rhombohedral Cl4CsIn in #166 was studied in SevenNet-l3i5 (machine-learned potential), where its formation energy equals -1.31 eV/atom.
Within GGA-PBE, tetragonal NbO6Sr2Ti in #123 is found to have a formation energy of -3.14 eV/atom.